Calculated properties

Within r²SCAN, interstitial Ar in ZrN (Fm-3m) (most stable site, Ar takes a site of N and pushes that atom out, Ar next to 4 N and 6 Zr, host N displaced off the lattice sites) is found to have a closest Ar-N contact of 2.33 angstrom, a closest Ar-Zr contact of 2.40 angstrom and an off-centre distance of argon from the closest ideal nitrogen site (vacated) of 0.56 angstrom.